With r²SCAN+rVV10, we obtain for S₂Sb₃Te₂ [No. 12] a plasma energy of 3.84 eV, an RMS Fermi velocity of 8.21 ×10⁵ m/s, a figure of merit ρ0λ of 29.8 ×10⁻¹⁶ Ω m², a lowest free-carrier plasma energy of 1.51 eV, a max. plasma freq. of 5.47 eV and a figure of merit ρλ along the optimal transport axis of 15.8 ×10⁻¹⁶ Ω m².
Calculations on BaCd₂Ge₂Li₂ [No. 166] with r2SCAN yield a plasma energy of 2.62 eV, an RMS Fermi velocity of 4.99 ×10⁵ m/s, a figure of merit ρ0λ of 38.4 ×10⁻¹⁶ Ω m², a lowest free-carrier plasma energy of 2.10 eV, a max. plasma freq. of 2.84 eV and a figure of merit ρλ along the optimal transport axis of 33.2 ×10⁻¹⁶ Ω m².
With r2SCAN, we obtain for Pt₄Si₆Y₃ [No. 11] a plasma energy of 3.93 eV, an RMS Fermi velocity of 5.60 ×10⁵ m/s, a figure of merit ρ0λ of 18.7 ×10⁻¹⁶ Ω m², a lowest free-carrier plasma energy of 2.78 eV, a max. plasma freq. of 5.19 eV and a figure of merit ρλ along the optimal transport axis of 11.3 ×10⁻¹⁶ Ω m².
With r2SCAN, we obtain for SrPdGe [P21/c] a plasma energy of 2.56 eV, an RMS Fermi velocity of 4.86 ×10⁵ m/s, a figure of merit ρ0λ of 38.2 ×10⁻¹⁶ Ω m², a lowest free-carrier plasma energy of 2.30 eV, a max. plasma freq. of 2.86 eV and a figure of merit ρλ along the optimal transport axis of 32.1 ×10⁻¹⁶ Ω m².
With r2SCAN, we obtain for HfNiZr [No. 46] a plasma energy of 2.40 eV, an RMS Fermi velocity of 2.13 ×10⁵ m/s, a figure of merit ρ0λ of 20.1 ×10⁻¹⁶ Ω m², a lowest free-carrier plasma energy of 2.31 eV, a max. plasma freq. of 2.54 eV and a figure of merit ρλ along the optimal transport axis of 18.4 ×10⁻¹⁶ Ω m².
With r2SCAN, we obtain for AsFeTa₄ [No. 124] a plasma energy of 2.09 eV, an RMS Fermi velocity of 2.12 ×10⁵ m/s, a figure of merit ρ0λ of 27.6 ×10⁻¹⁶ Ω m², a lowest free-carrier plasma energy of 1.80 eV, a max. plasma freq. of 2.57 eV and a figure of merit ρλ along the optimal transport axis of 19.9 ×10⁻¹⁶ Ω m².
With r2SCAN, we obtain for HfRh3Ge2 [P63/mmc] a plasma energy of 3.92 eV, an RMS Fermi velocity of 5.93 ×10⁵ m/s, a figure of merit ρ0λ of 19.8 ×10⁻¹⁶ Ω m², a lowest free-carrier plasma energy of 2.28 eV, a max. plasma freq. of 4.53 eV and a figure of merit ρλ along the optimal transport axis of 15.2 ×10⁻¹⁶ Ω m².
With r2SCAN, we obtain for Al₈GeIr₂ [No. 12] a plasma energy of 4.15 eV, an RMS Fermi velocity of 6.72 ×10⁵ m/s, a figure of merit ρ0λ of 20.8 ×10⁻¹⁶ Ω m², a lowest free-carrier plasma energy of 3.76 eV, a max. plasma freq. of 4.70 eV and a figure of merit ρλ along the optimal transport axis of 17.9 ×10⁻¹⁶ Ω m².